formula & system & method & remark & result \\
\hline
bilayer of WSSe (Se-W-S from the bottom) on MoSSe (S-Mo-Se from the bottom) midway between AbA BaB and AbA CbC stacking & stacking notation starts at the bottom, capitals mark anions, common in-plane lattice imposed on the layers & LDA & not checked against measurements & energy difference ΔE with respect to the AbA BaB stacking order 34.35 meV per unit cell; van der Waals gap (distance between facing atomic planes) 3.297 Å; potential step ΔV (upper minus lower vacuum) 53.8 mV \\
a bilayer of WSSe (S-W-Se from the bottom) on WSSe (Se-W-S from the bottom) midway between AbA BaB and AbA CbC stacking & sites lettered from the bottom, anions in capitals & LDA & not checked against measurements & energy difference ΔE with respect to the AbA BaB stacking order 24.25 meV per unit cell; van der Waals gap (distance between facing atomic planes) 3.071 Å \\
an antiparallel bilayer of H-MoTe2 in AbA AcA stacking & sites lettered from the bottom, anions in capitals & optB86b-vdW & not checked against measurements; sensitive to the choice of valence shells & energy difference ΔE with respect to the AbA BaB stacking order 100.01 meV per unit cell; van der Waals gap (distance between facing atomic planes) 4.136 Å \\
AbA–CbC bilayer heterostructure with MoSe$_2$ beneath H-WSTe (atomic planes Te, W, S from the top down) & stacking notation starts at the bottom, capitals mark anions, common in-plane lattice imposed on the layers & RPA@PBEsol on r²SCAN+rVV10 geometries & not checked against measurements; sensitive to the layer spacing, which this method didn't relax & energy difference ΔE with respect to the AbA BaB stacking order 11.49 meV per unit cell \\
bilayer of WSSe (Se-W-S from the bottom) on WSe2 midway between AbA BaB and AbA CbC stacking & stacking notation starts at the bottom, capitals mark anions, common in-plane lattice imposed on the layers & rev-vdW-DF2 & not checked against measurements; sensitive to the choice of valence shells & energy difference ΔE with respect to the AbA BaB stacking order 27.21 meV per unit cell; van der Waals gap (distance between facing atomic planes) 3.355 Å \\
AbA–CbC bilayer heterostructure with WSe$_2$ beneath H-WSTe (atomic planes S, W, Te from the top down) & stacking notation starts at the bottom, capitals mark anions, common in-plane lattice imposed on the layers & rev-vdW-DF2 & not checked against measurements; sensitive to the choice of valence shells & energy difference ΔE with respect to the AbA BaB stacking order 41.34 meV per unit cell; van der Waals gap (distance between facing atomic planes) 3.542 Å \\
AbA–CbC bilayer heterostructure with MoSe$_2$ beneath H-MoSTe (atomic planes Te, Mo, S from the top down) & stacking notation starts at the bottom, capitals mark anions, common in-plane lattice imposed on the layers & HSE06-D3(BJ) on r²SCAN+rVV10 geometries & not checked against measurements; sensitive to the layer spacing, which this method didn't relax & energy difference ΔE with respect to the AbA BaB stacking order 5.03 meV per unit cell \\
monolayer MoSSe (S-Mo-Se from bottom to top) on monolayer WSe$_2$ with AbA CbC stacking & stacking notation starts at the bottom, capitals mark anions, common in-plane lattice imposed on the layers & LDA & not checked against measurements & energy difference ΔE with respect to the AbA BaB stacking order 28.07 meV per unit cell; van der Waals gap (distance between facing atomic planes) 3.056 Å; potential step ΔV (upper minus lower vacuum) 537.9 mV; rigid-layer shear mode frequency 13.8 cm⁻¹; interlayer breathing mode frequency in the rigid-layer approximation 25.8 cm⁻¹ \\
bilayer of MoSSe (Se-Mo-S from the bottom) on MoSe2 with its upper layer shifted 5/6 of the cell's long diagonal from AbA AcA stacking & sites lettered from the bottom, anions in capitals, strained to a common lattice, AbA BaB is at 1/3 & r²SCAN+rVV10 & not checked against measurements & energy difference ΔE with respect to the AbA BaB stacking order 49.46 meV per unit cell; van der Waals gap (distance between facing atomic planes) 3.639 Å; potential step ΔV (upper minus lower vacuum) -726.0 mV \\